Calculated properties

## Rh3Ga, (111) slab, about 13 Å thick, with Pt for the outermost Ga
rev-vdW-DF2 results
density of states within about 0.2 eV of the Fermi level: 1.200 states/eV per atom

## tetragonal PdCrO4 (110) surface in I41md, #109, 4.5 Å film
MGGAC results
magnetic moment: 0.00 μB/atom

## monoclinic CeCoC2 (010) surface in Cc, #9, 5.2 Å film
HSE06 results
calculated smallest direct gap: 0.672 eV

## rhombohedral CsRb4I5 (11-20) surface in R-3m, #166, 10.4 Å film
GGA-PBEsol results
ionization potential: 5.30 eV

## tetragonal SrMg2AuGa (100) surface in I4mm, #107, 8.9 Å film
HSEsol results
density of states within about 0.2 eV of the Fermi level: 0.577 states/eV per atom

## Li2RaSnSe4 in I-42m, (100) surface, 3.6 Å film
GGA-PBEsol results
surface energy: 0.37 J/m2

## WMoS2Se2 in P-6m2, Cl substituting for S, 1 in 8
r2SCAN+D3(BJ) results
lattice constant a: 3.249 Å
lattice constant c: 12.67 Å
mean distance from the doped site to its 3 nearest neighbours: 2.532 Å
change in volume per atom: 0.853 %

## monoclinic Mo3FeAl2C2 in Cm, #8
r²SCAN results
density of states within about 0.4 eV of the Fermi level: 0.551 states/eV per atom